Simulation summary

With harmonic transition-state theory on RPBE//rev-vdW-DF2, we obtain for the reaction AlH3(N(CH3)3)* → AlH3* + N(CH3)3* on Al-terminated θ-CuAl2(001) precovered with 2.2 Me-amd per nm² (1.83 nm² cell, Me-amd: N,N'-dimethylacetamidinate) (remark: the layer has a lower arrangement that the search missed; the layer rearranges into a higher form than its reference, and a lower one may exist; no saddle, and the path may rise further; may be too fast, as any rise to the separated fragments isn't counted; the reactant is unbound in this method, so this means little) a log10 k_f(200 °C) in s⁻¹ of 3.7, a log10 k_f(300 °C) in s⁻¹ of 5.3 and a log10 k_f(400 °C) in s⁻¹ of 6.4. Calculations on CH3CH2I(ad) → CH2CH2I(ad) + H(ad) on Mo(110) with toluene precoverage 1.1 nm⁻² (surface cell area 1.75 nm²) with harmonic transition-state theory on rev-vdW-DF2 (remark: this method missed its lab check on clean surfaces' barriers; the path may rise further; only an estimate, as no saddle converged; further bonds break past the saddle) yield a log10 k_f(200 °C) in s⁻¹ of 11.1, a log10 k_f(300 °C) in s⁻¹ of 11.3 and a log10 k_f(400 °C) in s⁻¹ of 11.4. Calculations on AlCl3* ⟶ AlCl2* + Cl* on a 5.6 nm⁻² Cl-precovered, Al-terminated RuAl(100) surface (surface cell area 1.07 nm²) with harmonic transition-state theory on optB88-vdW//rev-vdW-DF2 (remark: the same calculation in rev-vdW-DF2 missed its lab check on clean surfaces' barriers; the saddle has no imaginary mode on a rigid slab; the search may have missed a lower arrangement of the layer; may be too fast, as any rise to the separated fragments isn't counted) yield a log10 k_f(200 °C) in s⁻¹ of 7.2, a log10 k_f(300 °C) in s⁻¹ of 8.2 and a log10 k_f(400 °C) in s⁻¹ of 8.9. With harmonic transition-state theory on r2SCAN+rVV10//rev-vdW-DF2, we obtain for CHCHCHCHCCH* → CHCHCH* + CHCCH* on Hf/N-terminated HfN(100) (remark: the same calculation in rev-vdW-DF2 missed its lab check on barriers) a log10 k_f(200 °C) in s⁻¹ of 0.6, a log10 k_f(300 °C) in s⁻¹ of 2.9, a log10 k_f(400 °C) in s⁻¹ of 4.5 and a log10 of the reverse rate constant in s⁻¹ at 300 °C, per site at unit coverages of 3.6. With harmonic transition-state theory on optB88-vdW//rev-vdW-DF2, we obtain for CFO(a) → CF(a) + O(a) on the Pt(111) facet (remark: the same calculation in rev-vdW-DF2 missed its lab check on barriers) a log10 k_f(200 °C) in s⁻¹ of -13.1, a log10 k_f(300 °C) in s⁻¹ of -8.8, a log10 k_f(400 °C) in s⁻¹ of -5.7 and a log10 of the reverse rate constant in s⁻¹ at 300 °C, per site at unit coverages of -2.5. With harmonic transition-state theory on RPBE//rev-vdW-DF2, we obtain for Al(CH3)2Cl2* dissociation to Al(CH3)2Cl* + Cl* on the (110) face of Al-terminated D0₂₃ (ZrAl3-type) ZrAl3 a log10 k_f(200 °C) in s⁻¹ of 6.1, a log10 k_f(300 °C) in s⁻¹ of 7.2, a log10 k_f(400 °C) in s⁻¹ of 8.0 and a log10 of the reverse rate constant in s⁻¹ at 300 °C, per site at unit coverages of 6.6. With harmonic transition-state theory on rev-vdW-DF2, we obtain for CHCCHCHC* dissociation into CHCHC* and CHC* on Ir(100) (remark: this method missed its lab check on barriers) a log10 k_f(200 °C) in s⁻¹ of -3.9, a log10 k_f(300 °C) in s⁻¹ of -0.8, a log10 k_f(400 °C) in s⁻¹ of 1.4 and a log10 of the reverse rate constant in s⁻¹ at 300 °C, per site at unit coverages of 1.3. Calculations on the reaction H2* + I* → HI* + H* on Si-terminated ZrSi2(021) (axes c < a < b) with harmonic transition-state theory on r2SCAN+rVV10//rev-vdW-DF2 (remark: the same calculation in rev-vdW-DF2 missed its lab check on barriers) yield a log10(k_f/s⁻¹) at 200 °C, per site at unit coverages of -2.1, a log10(k_f/s⁻¹) at 300 °C, per site at unit coverages of 0.5, a log10(k_f/s⁻¹) at 400 °C, per site at unit coverages of 2.3 and a log10 of the reverse rate constant in s⁻¹ at 300 °C, per site at unit coverages of 9.0. With harmonic transition-state theory on rev-vdW-DF2, we obtain for SiCH3(ads) → CH3(ads) + Si(ads) on Si-terminated Mo5Si3(110) (remark: this method missed its lab check on barriers; a much lower path may exist) a log10 k_f(200 °C) in s⁻¹ of -2.9, a log10 k_f(300 °C) in s⁻¹ of -0.2, a log10 k_f(400 °C) in s⁻¹ of 1.6 and a log10 of the reverse rate constant in s⁻¹ at 300 °C, per site at unit coverages of 5.2. With harmonic transition-state theory on RPBE//rev-vdW-DF2, we obtain for the reaction Ni(CH2CHCH2)2* → Ni(CH2CHCH2)(CH2CHCH)* + H* on Si-terminated NiSi2(111) precovered with 5.2 CH3 per nm² (1.15 nm² cell) (remark: may be too fast, as any rise to the separated fragments isn't counted; the reactant is unbound in this method, so this means little) a log10 k_f(200 °C) in s⁻¹ of -1.4, a log10 k_f(300 °C) in s⁻¹ of 1.0 and a log10 k_f(400 °C) in s⁻¹ of 2.8. Calculations on the reaction Rh(acac)(cod)* → Rh(CH3C(O)CHC(CH2)O)(cod)* + H* on Rh(100) (acac: acetylacetonate, cod: 1,5-cyclooctadiene) with harmonic transition-state theory on r2SCAN+rVV10//rev-vdW-DF2 (remark: the same calculation in rev-vdW-DF2 missed its lab check on barriers) yield a log10 k_f(200 °C) in s⁻¹ of 8.8, a log10 k_f(300 °C) in s⁻¹ of 9.4, a log10 k_f(400 °C) in s⁻¹ of 9.9 and a log10 γ at 300 °C, γ = reaction probability per gas-surface collision of 0.0. With harmonic transition-state theory on optB88-vdW//rev-vdW-DF2, we obtain for Me-amd release from adsorbed SiCl3N(C(CH3)(NCH3))(CH3) to give adsorbed Me-amd and adsorbed SiCl3 on Ni/Si-terminated NiSi(010) (axes b < a < c) (Me-amd: N,N'-dimethylacetamidinate) (remark: the same calculation in rev-vdW-DF2 missed its lab check on barriers; a lower, chelated state may have been missed; the saddle is mainly another motion than the bond's breaking) a log10 k_f(200 °C) in s⁻¹ of 0.1, a log10 k_f(300 °C) in s⁻¹ of 2.3 and a log10 k_f(400 °C) in s⁻¹ of 3.8.